First-principles data

1. SnPtSe4 (space group P2/m), sheet, 1 layer: LDA calculated band gap 0.73 eV
2. inverse perovskite SnCa<sub>3</sub>O: HSE06 calculated band gap 0.33 eV
3. Ga4AlPAs4 (space group Cm), (010) surface, 7.9 Å film: LDA calculated band gap 1.03 eV
4. rhombohedral yttrium monoaluminate (space group R-3c), (11-20) face, 10.5 Å thick film: LDA calculated band gap 4.09 eV